beta-MoB in Cmcm (+0.5% biaxial strain in the (010) plane) was studied in r2SCAN (remark: without LO-TO splitting), where its ω_max(Γ) equals 680 cm⁻¹.

Within LDA, HfTiNbSn in P4mm is found to have a V/N of 18.5 Å3/atom.

Within r2SCAN, NbWAl in Fmm2 is found to have a N(E) within ~0.2 eV of EF of 0.413 states/eV per atom.

Ag2ZnGeS4 in Pc (lattice parameters set to Ag2ZnSiS4 values) was studied in PBEsol+D3(BJ), where its calculated VBM–CBM gap equals 1.29 eV. In the lab, unstrained Ag2ZnGeS4 (phase not stated) shows a band gap of 2.5 eV (powder).

BaAg2Sn in R-3m was studied in r2SCAN+SOC, where its formation enthalpy equals -0.36 eV per atom.

Within LDA (VWN), Mn2FeAl in P4/mmm is found to have a net magnetic moment μ of 1.28 μB per atom.

Cu2Au2Ag in C2/c was studied in BEEF-vdW, where its N(E) within ~0.4 eV of EF equals 0.278 states/eV per atom and its ΔE_mix vs. Immm Au4Ag and Immm Cu4Ag equals -15.19 meV atom⁻¹.

Within HSE06, Mg6CdZnTe8 in P4/mmm is found to have a V/N of 26.1 Å3/atom.

VB3 in C2/m was studied in LDA, where its N(E) within ~0.2 eV of EF equals 0.179 states/eV per atom.

Within GFN1-xTB (tight binding), Ga2AlAs3 in P3m1 is found to have a V/N of 23.2 Å3/atom.

Within PBEsol, In5SnBi3Te in P1 is found to have a V/N of 37.1 Å3/atom.

Within HSE06, SnBr2 in C2/m (uniaxial [100] strain of -0.75%) is found to have a calculated direct gap Eg,dir of 2.757 eV. In experiments on unstrained SnBr2 (Pnma), the band gap is 3.4 eV.

Within HSE06, AuCoS2 in R-3m is found to have a V/N of 16.9 Å3/atom.

Within PET-OMat-S+D3(BJ) (machine-learned potential), Sc3Br2ClI6 in Cm is found to have a maximum phonon frequency at Γ (simulation cell) of 419.3 cm⁻¹ and a ΔE_mix vs. Cm ScBrI2 and Cm ScClI2 of 0.053 meV atom⁻¹.

Within PET-MAD-S 1.6 (machine-learned potential), CaCuZnAl in R3m is found to have an incompressibility of 55 GPa.

SrTa2O6 in C2/m (+2.4% shear strain between [100] and [010]) was studied in PBEsol, where its energy relative to the unstrained structure equals 1.205 meV atom⁻¹ and its stress in shear equals 1.105 GPa.

Zr4PtCu in Cmmm was studied in HSE06, where its N(E) within ~0.2 eV of EF equals 0.589 states/eV per atom.

Within PET-OMAD-S (machine-learned potential), In5N2PAs2 in R3m (+2.4% biaxial strain in the (0001) plane) is found to have an energy relative to the unstrained structure of 9.955 meV atom⁻¹ and an average in-plane normal stress (+ tensile, − compressive) of 2.909 GPa.

LuGaB2O6 in R-3 was studied in HSE06, where its calculated direct gap Eg,dir equals 7.042 eV.

Li2V2Se5S in P1 was studied in PBEsol (remark: doubtful: it relaxed to a cell whose proportions differ from the given one's by over 8%), where its calculated VBM–CBM gap equals 0.55 eV.

Within DD-RSH-CAM, seifertite (SiO2) is found to have a calculated VBM–CBM gap of 9.93 eV. In the lab, SiO2 (amorphous, fused silica) shows a band gap of 8.9 eV.

Cu3AsTe2Se2 in C2 (under uniaxial strain of +3% in the [001] direction, other dimensions fixed) was studied in r2SCAN+SOC, where its N(E) within ~0.2 eV of EF equals 0.317 states/eV per atom.

Cd3HgTl4Cl4 in I-42m ((001)-plane biaxial strain: -1.2%) was studied in r2SCAN (remark: without LO-TO splitting), where its ω_max(Γ) equals 114 cm⁻¹.

Within r2SCAN, BaCa3BiTe2Br in Immm is found to have a calculated VBM–CBM gap of 0.84 eV.

Within PBEsol, CoNi2Ga3 in P4/mmm is found to have a formation enthalpy of -0.38 eV per atom.

Within PBEsol, HgSnBiP in I212121 (on the lattice of HgSnBiAs) (remark: doubtful: the average over energy may be far from the value at the Fermi level itself, and can even change the other way) is found to have a N(E) within ~0.2 eV of EF of 0.204 states/eV per atom.

CaAg3Ga2 in Cmmm was studied in optB88-vdW, where its formation enthalpy equals -0.25 eV per atom.

Within PBEsol, RbK2OCl in P4/mbm is found to have a formation enthalpy of -1.41 eV per atom.

YInGa2N4 in P3m1 was studied in r2SCAN, where its formation enthalpy equals -0.63 eV per atom.

Ga3InP3Sb in Amm2 was studied in r2SCAN, where its formation enthalpy equals -0.38 eV per atom.

Within r2SCAN+D3(BJ), Sn3GeS2Se6 in P3m1 (uniaxial [1-100] strain of -1.2%) is found to have an energy relative to the unstrained structure of 1.228 meV atom⁻¹ and a uniaxial stress σ (positive in tension) of -1.323 GPa.

Within rVV10, GaAl3N3Sb in P3m1 is found to have a wavenumber of the lowest-lying optical phonon at the Brillouin zone centre (negative if imaginary) of 38.47 cm⁻¹.